Calculated properties

[LDA] a bilayer of SnSSe (S-Sn-Se from the bottom) on HfSe2 sliding from AbC AbC to AbC BcA stacking, sites lettered from the bottom, anions in capitals, strained to a common lattice (remark: not checked against measurements; rough, as the gap is nearly or fully closed; the LDA lacks long-range dispersion): interlayer binding energy for AbC AbC stacking = 13.09 meV/Å^2
[r2SCAN+rVV10] α-cristobalite SiO₂(101) surface with 4.9 single silanol groups per nm², band of the Mo-Cl stretch of Cl bonded to Mo (mixed with the Mo-S stretch of SH bonded to Mo; one mode per cell) at the reacting site after the step O-MoOCl3* + H2S → O-MoOCl2(SH)* + HCl (earlier: MoOCl4 binds at O-H and loses Cl as HCl), 1.6 nm² per periodic cell (remark: the product may have lower forms; less sure, as it couples to atoms that were held): proportion of the band due to the named motion = 43 %
[HISS] Si on Ga's site with added H near the interface of Al2O3 on GaN(0001), 3.5 Å deep in GaN, interface 1, Ga-face (0001) GaN/Al₂O₃ (remark: one site in one model; not checked against measurements): hydrogen binding energy referenced to the isolated atom in the n-type limit (Fermi energy at the CBM of GaN, positive if favorable) = 1.58 eV
[ωB97X-D3(BJ)] gas-phase reaction Si(CH₃)₃(N(CH₃)₂) + HBr → SiBr(CH₃)₂(N(CH₃)₂) + CH₄: Δ_rS(298 K, 1 bar) = -10.8 J/(mol K), zero-point vibrational energy contribution to the heat of reaction = 10.2 kJ/mol
[DD-RSH-CAM] Zn4SeS3 in P-43m, Nb on Zn's site, an ordered alloy: 0–0 transition energy for electron capture starting from charge state +2 = 2.77 eV, structural relaxation energy after a defect of charge +2 captures an electron = 0.38 eV, average phonon energy ⟨ħω⟩ for electron trapping at a defect of charge +2 = 37 meV, lower bound on the Huang–Rhys factor S for electron capture in charge state +2 = 10.4, classical ΔE_b for nonradiative electron capture at charge +2 = 3.73 eV, emission peak energy for radiative electron capture in charge state +2 = 2.39 eV
[LAK on r2SCAN geometries] amorphous Ga-Zn-O with Ga:Zn = 1:2, Ga atom (neighbours O at 1.83, 1.83 and 1.84 Å; nearest metal Zn at 2.91 Å; 1.91 Å from the defect) at an O vacancy (charge +1; the missing O was bonded to 3 Ga and 1 Zn; nearest metals Ga at 1.7 Å, Ga at 1.9 Å, Ga at 2.3 Å, Zn at 2.4 Å and Ga at 3.1 Å) (remark: not checked against measurements; a learned potential made the glass; the isotropic part lacks core polarization; this form is never the stable one in HSE06): ⁶⁹Ga isotropic hyperfine coupling constant = 382 MHz, principal ⁶⁹Ga hyperfine coupling constant of smallest magnitude = 339 MHz, ⁶⁹Ga HFC tensor principal value of intermediate magnitude = 339 MHz, ⁶⁹Ga HFC tensor principal value of greatest magnitude = 468 MHz
[HSE06] rhombohedral perovskite lanthanum aluminium oxide, point defect Vac_O, μ_tot(q = +1) = 1 μB, μ_tot(q = 0) = 0 μB: transition level ε(+/0) measured from the VBM = 3.92 eV, transition level ε(+/0) measured down from the CBM = 1.55 eV
[rev-vdW-DF2] double-layer WSSe with AbA BcB stacking order and Se-terminated outer surfaces (planes Se, W, S, S, W, Se), 8 GPa pressure applied perpendicular to the layers, first letter is the lowest site, anion sites in capitals (remark: not checked against measurements): valence band edge referenced to the upper vacuum level = -4.381 eV, conduction band edge with respect to the vacuum level above the slab = -3.775 eV